rhombohedral Cd5SeS4 (R3m) was studied in HSE06 hybrid DFT, where its calculated band gap equals 1.71 eV.
Within HSE06 hybrid DFT, orthorhombic Sc3FeO6 (Pna21) is found to have a calculated band gap of 4.51 eV.
Within r2SCAN+rVV10, GaSnNO4 (Pc) is found to have a volume of 12.3 Å³ per atom.
Within r2SCAN+rVV10, hexagonal MnTiSc3P5 (P63mc) (remark: the magnetic order is undecided) is found to have a largest atomic moment of 3.63 μB, a magnetisation of 0.28 T, a size of the spin polarisation at Fermi level of 57 % and a lead of parallel spins over the best other order of -0.2 meV per magnetic atom.
orthorhombic Zn4BaO5 (Pmn21) was studied in r2SCAN meta-GGA, where its energy of formation equals -1.85 eV per atom.
Within r2SCAN+rVV10, orthorhombic Ta2PdO7 (P21212) is found to have a volume of 11.4 Å³ per atom.
Ir3V2O10 (P42/mnm) was studied in r2SCAN meta-GGA, where its volume equals 10.3 Å³ per atom.
Within r2SCAN meta-GGA, monoclinic VCrCaNaO4 (P2/m) is found to have a largest atomic moment of 2.42 μB, a magnetisation of 0.00 T and a lead of parallel spins over the best other order of -112 meV per magnetic atom.
Within r2SCAN+rVV10, Bi2FeTe5 (Pm) is found to have a density of 6.60 g/cm³, an energy above competing phases of 88 meV/atom and a cohesive energy of 2.94 eV/atom.
Within r2SCAN+rVV10, monoclinic NbTaGe2As6 (C2/m) is found to have an energy of formation of -0.32 eV per atom.
The (111) surface of tetragonal Cr3VSi8 (P4/mmm) was studied in r2SCAN meta-GGA, where its work function equals 4.97 eV.
trigonal Ti3Hf2N4 (P-3m1) was studied in r2SCAN meta-GGA, where its bulk modulus equals 242 GPa.